Gd3N2S (P-3m1, no. 164) / r2SCAN meta-GGA / elongation of the Wulff shape: 1.04 / Wulff shape flatness: 1 / Wulff area ratio A_{hkl}/A_total for the dominant form: 98 % / weighted surface energy of the Wulff shape: 0.90 J/m^2 / formation energy at a particle size of 5 nm: -1.803 eV per atom / sphericity of the Wulff shape: 0.81
BiGaTeO6 (P312, no. 149) / r2SCAN meta-GGA / elongation of the Wulff shape: 1 / Wulff shape flatness: 1.169 / Wulff area ratio A_{hkl}/A_total for the dominant form: 42 % / weighted surface energy of the Wulff shape: 0.91 J/m^2 / formation energy at a particle size of 5 nm: -1.394 eV per atom / sphericity of the Wulff shape: 0.93
yttrium zirconium nitride (Y3Zr2N4) (P-3m1, no. 164) / r2SCAN meta-GGA / elongation of the Wulff shape: 1 / Wulff shape flatness: 1.21 / Wulff area ratio A_{hkl}/A_total for the dominant form: 67 % / weighted surface energy of the Wulff shape: 1.23 J/m^2 / formation energy at a particle size of 5 nm: -1.562 eV per atom / sphericity of the Wulff shape: 0.85
Mg-Pt-Al compound Mg3Pt2Al (Fd-3m, no. 227) / r2SCAN meta-GGA / elongation of the Wulff shape: 1 / Wulff shape flatness: 1 / Wulff area ratio A_{hkl}/A_total for the dominant form: 44 % / weighted surface energy of the Wulff shape: 1.29 J/m^2 / formation energy at a particle size of 5 nm: -0.680 eV per atom / sphericity of the Wulff shape: 0.96
ordered Mg0.8Zn0.2O (C2/m, no. 12) / r2SCAN meta-GGA / elongation of the Wulff shape: 1.01 / Wulff shape flatness: 1.001 / Wulff area ratio A_{hkl}/A_total for the dominant form: 67 % / weighted surface energy of the Wulff shape: 1.04 J/m^2 / formation energy at a particle size of 5 nm: -2.597 eV per atom / sphericity of the Wulff shape: 0.81
SrRe2O8 (strontium perrhenate) (P-3m1, no. 164) / r2SCAN meta-GGA / elongation of the Wulff shape: 1 / Wulff area ratio A_{hkl}/A_total for the dominant form: 51 % / formation energy at a particle size of 5 nm: -2.133 eV per atom / A({0001})/A_total from the Wulff construction: 50.9 %
Zr-Zn compound Zr3Zn5 (Cmcm, no. 63) / r²SCAN+rVV10 / elongation of the Wulff shape: 1.03 / Wulff shape flatness: 1.01 / Wulff area ratio A_{hkl}/A_total for the dominant form: 19 % / weighted surface energy of the Wulff shape: 1.954 J/m^2 / formation energy at a particle size of 5 nm: -0.057 eV per atom / sphericity of the Wulff shape: 0.97
bismuth tungsten oxide (Bi6WO12) (R-3, no. 148) / r²SCAN+rVV10 / elongation of the Wulff shape: 1.42 / Wulff shape flatness: 1 / Wulff area ratio A_{hkl}/A_total for the dominant form: 33 % / weighted surface energy of the Wulff shape: 0.528 J/m^2 / formation energy at a particle size of 5 nm: -1.528 eV per atom / sphericity of the Wulff shape: 0.92
scandium niobium silicide (Sc2Nb3Si3) (Amm2, no. 38) / r2SCAN meta-GGA / elongation of the Wulff shape: 1.03 / Wulff shape flatness: 1.086 / Wulff area ratio A_{hkl}/A_total for the dominant form: 28 % / weighted surface energy of the Wulff shape: 2.08 J/m^2 / formation energy at a particle size of 5 nm: -0.459 eV per atom / sphericity of the Wulff shape: 0.95
layered perovskite Sr2MoO4 (I4/mmm) / r2SCAN meta-GGA / elongation of the Wulff shape: 1 / Wulff shape flatness: 1.18 / Wulff area ratio A_{hkl}/A_total for the dominant form: 33 % / weighted surface energy of the Wulff shape: 1.074 J/m^2 / formation energy at a particle size of 5 nm: -2.621 eV per atom / sphericity of the Wulff shape: 0.91
lanthanum indium oxide (La6In2O) (Fm-3m, no. 225) / r²SCAN+rVV10 / elongation of the Wulff shape: 1 / Wulff shape flatness: 1 / Wulff area ratio A_{hkl}/A_total for the dominant form: 31 % / weighted surface energy of the Wulff shape: 0.927 J/m^2 / formation energy at a particle size of 5 nm: -0.770 eV per atom / sphericity of the Wulff shape: 0.96
Ruddlesden-Popper distrontium titanate (I4/mmm, no. 139) / r²SCAN+U / elongation of the Wulff shape: 1 / Wulff shape flatness: 1.26 / Wulff area ratio A_{hkl}/A_total for the dominant form: 38 % / weighted surface energy of the Wulff shape: 0.97 J/m^2 / formation energy at a particle size of 5 nm: -3.258 eV per atom / sphericity of the Wulff shape: 0.88
Sc2CO (R-3m, no. 166) / r2SCAN meta-GGA / elongation of the Wulff shape: 1 / Wulff shape flatness: 1.015 / Wulff area ratio A_{hkl}/A_total for the dominant form: 96 % / weighted surface energy of the Wulff shape: 1.30 J/m^2 / formation energy at a particle size of 5 nm: -1.983 eV per atom / sphericity of the Wulff shape: 0.81
Ag2MgSiS4 (I-42m, no. 121) / r²SCAN+rVV10 (remark: with most of the surface rearranged) / elongation of the Wulff shape: 1 / Wulff shape flatness: 1.12 / Wulff area ratio A_{hkl}/A_total for the dominant form: 41 % / weighted surface energy of the Wulff shape: 0.62 J/m^2 / formation energy at a particle size of 5 nm: -0.645 eV per atom / sphericity of the Wulff shape: 0.95
LiNiIn4 (I4/mcm) / r²SCAN+rVV10 / elongation of the Wulff shape: 1 / Wulff shape flatness: 1.05 / Wulff area ratio A_{hkl}/A_total for the dominant form: 25 % / weighted surface energy of the Wulff shape: 0.85 J/m^2 / formation energy at a particle size of 5 nm: -0.066 eV per atom / sphericity of the Wulff shape: 0.98
Sr-Ir-Ga compound SrIr2Ga3 (Cmcm, no. 63) / r2SCAN meta-GGA / elongation of the Wulff shape: 1.3 / Wulff shape flatness: 1.03 / Wulff area ratio A_{hkl}/A_total for the dominant form: 31.1 % / weighted surface energy of the Wulff shape: 1.19 J/m^2 / formation energy at a particle size of 5 nm: -0.465 eV per atom / sphericity of the Wulff shape: 0.94
Ta-Mo compound Ta8Mo (I4/mmm, no. 139) / r2SCAN meta-GGA / elongation of the Wulff shape: 1.01 / Wulff shape flatness: 1 / weighted surface energy of the Wulff shape: 2.68 J/m^2 / formation energy at a particle size of 5 nm: 0.329 eV per atom / sphericity of the Wulff shape: 0.96
Sc6As5S (C2/m, no. 12) / r2SCAN meta-GGA / elongation of the Wulff shape: 1 / Wulff shape flatness: 1 / weighted surface energy of the Wulff shape: 0.71 J/m^2 / formation energy at a particle size of 5 nm: -1.574 eV per atom / sphericity of the Wulff shape: 0.81
Mn-Cu compound MnCu8 (I4/mmm, no. 139) / r2SCAN meta-GGA / elongation of the Wulff shape: 1 / Wulff shape flatness: 1.01 / weighted surface energy of the Wulff shape: 1.605 J/m^2 / formation energy at a particle size of 5 nm: 0.152 eV per atom / sphericity of the Wulff shape: 0.94
Sr2TaN3 (C2/c) / r²SCAN+rVV10 / elongation of the Wulff shape: 1.175 / Wulff shape flatness: 1.2 / Wulff area ratio A_{hkl}/A_total for the dominant form: 37 % / weighted surface energy of the Wulff shape: 1.15 J/m^2 / formation energy at a particle size of 5 nm: -1.228 eV per atom / sphericity of the Wulff shape: 0.87
lanthanum cobalt silicide (LaCoSi3) (I4mm, no. 107) / r²SCAN+rVV10 / elongation of the Wulff shape: 1.18 / Wulff shape flatness: 1 / Wulff area ratio A_{hkl}/A_total for the dominant form: 40 % / weighted surface energy of the Wulff shape: 1.57 J/m^2 / formation energy at a particle size of 5 nm: -0.439 eV per atom / sphericity of the Wulff shape: 0.95
GdScO3 (Pnma) / r²SCAN+rVV10 / elongation of the Wulff shape: 1.06 / Wulff shape flatness: 1.02 / weighted surface energy of the Wulff shape: 1.592 J/m^2 / formation energy at a particle size of 5 nm: -3.719 eV per atom
Tc-Pt compound TcPt8 (I4/mmm, no. 139) / r2SCAN meta-GGA / elongation of the Wulff shape: 1.09 / Wulff shape flatness: 1 / Wulff area ratio A_{hkl}/A_total for the dominant form: 49.8 % / weighted surface energy of the Wulff shape: 1.87 J/m^2 / formation energy at a particle size of 5 nm: 0.150 eV per atom / sphericity of the Wulff shape: 0.94
C49 zirconium disilicide / r2SCAN meta-GGA / elongation of the Wulff shape: 1.1 / Wulff shape flatness: 1.116 / Wulff area ratio A_{hkl}/A_total for the dominant form: 26 % / weighted surface energy of the Wulff shape: 1.56 J/m^2 / formation energy at a particle size of 5 nm: -0.451 eV per atom / sphericity of the Wulff shape: 0.95